r2SCAN meta-GGA predicts that non-polar orthorhombic (Pbcn) HfO2 with La on 12.5% of the cation sites and compensating vacancies on 3.12% of the O sites, with the dopants filling adjacent cation planes in turn, normal to the polar phase's b axis (stress-free, Hf28La4O62 cell) (remark: not checked against measurements) has a calculated bandgap (counting any defect levels) of 4.23 eV. HSE06 on r²SCAN+rVV10 geometries gives Sr-doped polar orthorhombic Hf₀.₅Zr₀.₅O₂ (Pca2₁) with Sr on 3.12% of cation sites and charge-compensating vacancies on 1.56% of O sites ((001) film with ε_xx = ε_yy = -2% in the film plane, one Zr₁₆Hf₁₅SrO₆₃ SQS supercell, homogeneous reversal, former spacer layers carrying the polarization afterwards and former polar layers acting as spacers) a calculated bandgap (at the transition state) of 5.38 eV.